Computed values

Formula & System & Theory & Remark & Result \\
\hline
H$_2$(ads) → 2 H(ads) on Cp-covered Rh(111) (2.5 Cp nm⁻²) & slab cell with a surface area of 1.57 nm² & rev-vdW-DF2 & this method missed its lab check on clean surfaces' barriers; an adsorbed state may be short-lived; the top lies below the separated reactants or products & activation barrier from the adsorbed reactant -0.02 eV \\
reaction NiCp2* → Ni(Cp)* + (Cp)* on Ni/Si-terminated NiSi(111) & - & RPBE//rev-vdW-DF2 & the saddle has no imaginary mode on a rigid slab; the saddle is mainly another motion than the bond's breaking & activation barrier from the adsorbed reactant 1.57 eV; energy of the transition state relative to the gas-phase reactant 0.90 eV \\
reaction Ru(EtCp)(dmpd)* → Ru(EtCp)* + dmpd* on Ru(0001) & dmpd: 2,4-dimethylpentadienyl & RPBE//rev-vdW-DF2 & an adsorbed state has a lower form, perhaps behind a barrier; only an estimate, as no saddle converged; the reactant is unbound in this method, so this means little & activation barrier from the adsorbed reactant 0.89 eV \\
NH$_2$NH* → NH$_2$N* + H* on Ir(111) & - & r2SCAN+rVV10//rev-vdW-DF2 & the same calculation in rev-vdW-DF2 missed its lab check & activation barrier from the adsorbed reactant 1.32 eV \\
reaction Mo((CH3)3CN)2(N(CH3)2)(NH3)* → Mo((CH3)3CN)2(NH3)* + N(CH3)2* on Mo/N-terminated β-Mo2N(001) & - & optB88-vdW//rev-vdW-DF2 & the same calculation in rev-vdW-DF2 missed its lab check; the program warned about an electronic state; the barrier may be too low, as DFT didn't follow the whole path & activation barrier from the adsorbed reactant 0.94 eV \\
reaction MoCp(CO)2(NO)* → MoCp(CO)2* + NO* on Mo(110) precovered with 1.1 (Cp) per nm² & slab cell with a surface area of 1.75 nm² & rev-vdW-DF2 & this method missed its lab check on clean surfaces' barriers; it may split as it lands; only an estimate, as no saddle converged & activation barrier from the adsorbed reactant 0.57 eV \\
dissociation of adsorbed SiCl$_2$F into SiCl$_2$* and F* on Si-terminated NbSi$_2$(10$\bar{1}$2) & - & r2SCAN+rVV10//rev-vdW-DF2 & the same calculation in rev-vdW-DF2 missed its lab check; the saddle has no imaginary mode on a rigid slab & activation barrier from the adsorbed reactant 0.24 eV \\
the reaction CH2C(O)CHC(O)CHO* → CH2C(O)CHC(O)CO* + H* on Cu(111) & - & r2SCAN+rVV10//rev-vdW-DF2 & the same calculation in rev-vdW-DF2 missed its lab check & activation barrier from the adsorbed reactant 1.08 eV \\
decomposition of adsorbed cyclo[C(CH$_2$CH$_3$)CH$_2$CH$_2$CH$_2$CH] to adsorbed cyclo[C(CH$_2$CH$_3$)CH$_2$CH$_2$CHCH] and adsorbed H on Si-terminated IrSi(011) (cell axes b < a < c) & - & r2SCAN+rVV10//rev-vdW-DF2 & the same calculation in rev-vdW-DF2 missed its lab check & activation barrier from the adsorbed reactant 0.76 eV; energy of the transition state relative to the gas-phase reactant -0.70 eV \\
the reaction CH2NH* → CH2* + NH* on Mo/Si-terminated tetragonal MoSi2(110) & - & rev-vdW-DF2 & this method missed its lab check & activation barrier from the adsorbed reactant 1.39 eV; energy of the transition state relative to the gas-phase reactant -0.77 eV \\
the reaction Al(C2H5)Cl2* → Al(C2H5)Cl* + Cl* on Al-terminated RuAl(100) & - & optB88-vdW//rev-vdW-DF2 & the same calculation in rev-vdW-DF2 missed its lab check & activation barrier from the adsorbed reactant 0.48 eV; energy of the transition state relative to the gas-phase reactant -1.86 eV \\
elementary step SiCl$_3$OC(CH$_3$)(CHC(CH$_3$)(O))* → SiCl$_2$OC(CH$_3$)(CHC(CH$_3$)(O))* + Cl* over the Si-terminated CoSi$_2$(111) slab & - & optB88-vdW//rev-vdW-DF2 & the same calculation in rev-vdW-DF2 missed its lab check; a lower, chelated state may have been missed & activation barrier from the adsorbed reactant 1.09 eV \\
reaction Al(iPr-amd)I2* → Al(iPr-amd)I* + I* on Al/Co-terminated CoAl(110) & iPr-amd: N,N'-diisopropylacetamidinate & optB88-vdW//rev-vdW-DF2 & the same calculation in rev-vdW-DF2 missed its lab check; an adsorbate has partly split; the program warned about an electronic state & activation barrier from the adsorbed reactant 0.14 eV \\
reaction Al(Me-amd)* → Al* + Me-amd* on Al-terminated θ-CuAl2(001) precovered with 8.2 N per nm² & 1.46 nm² cell, Me-amd: N,N'-dimethylacetamidinate & optB88-vdW//rev-vdW-DF2 & the same calculation in rev-vdW-DF2 missed its lab check on clean surfaces' barriers; the surface itself rearranges; the saddle has no imaginary mode on a rigid slab; the search may have missed a lower arrangement of the layer; may include a further rebuilding of the surface; the barrier may be too low, as DFT didn't follow the whole path; DFT didn't follow the whole path & activation barrier from the adsorbed reactant 0.96 eV \\
dissociation of adsorbed CH$_3$I into CH$_3$* and I* on Si-terminated TaSi$_2$(10$\bar{1}$2) & - & r2SCAN+rVV10//rev-vdW-DF2 & the same calculation in rev-vdW-DF2 missed its lab check & activation barrier from the adsorbed reactant 0.72 eV; energy of the transition state relative to the gas-phase reactant 0.07 eV \\
Sc(C$_2$H$_4$)Cl$_2$* dissociation into ScCl$_2$* and C$_2$H$_4$* on the Al/Sc-terminated Al$_3$Sc(111) surface & - & rev-vdW-DF2 & this method missed its lab check & activation barrier from the adsorbed reactant 0.40 eV \\